Calculated properties

crystal  functional  remark  adatom–substrate atom exchange barrier [eV]
single adatom of Mo on the Cu(100) substrate capped with one pseudomorphic Zn layer  r2SCAN+rVV10  not checked against measurements; the adatom is metastable, as it's lower once it enters or rearranges the surface; the adatom is partly embedded, or the surface buckles under it; probably depends on the cell's size; the added element's arrangement is assumed  0.588